Calculated properties

According to r2SCAN-D4//ωB97X-D3(BJ), the gas-phase addition Mo((CH3)3CN)2Cl2 + SiH2Cl2 → Mo(SiH2ClNC(CH3)3)((CH3)3CN)Cl3 (remark: not checked against measurements; part of the path wasn't followed, so the barrier may be higher) has an activation enthalpy at 298 K (from separated reactants, singlet path) of 59.4 kJ/mol.

According to PBE0-D3(BJ)//ωB97X-D3(BJ), the gas-phase protolysis MoH(NH2)Cp2 + NH3 → Mo(NH2)2Cp2 + H2 (remark: the same calculation in ωB97M-V missed its lab check on activation energies) has an activation enthalpy at 298 K (from separated reactants, singlet path) of 175.2 kJ/mol.

According to PW6B95-D3(BJ)//ωB97X-D3(BJ), the gas-phase ligand exchange SiH(N(CH3)2)3 + Zn(C2H5)2 ⟶ Si(CH2CH3)(N(CH3)2)3 + ZnH(C2H5) (remark: not checked against measurements) has an activation enthalpy at 298 K (from separated reactants, singlet path) of 85.5 kJ/mol.

According to r2SCAN-D4//ωB97X-D3(BJ), the gas-phase silylation Ru(Me-amd)2(CO)2 + SiH2Cl2 → Ru(Me-amd)(SiHCl2)(CO)2 + HMe-amd (HMe-amd: N,N'-dimethylacetamidine, Me-amd: N,N'-dimethylacetamidinate) (remark: not checked against measurements; part of the path wasn't followed, so the barrier may be higher) has an activation enthalpy at 298 K (from separated reactants, singlet path) of 41.0 kJ/mol.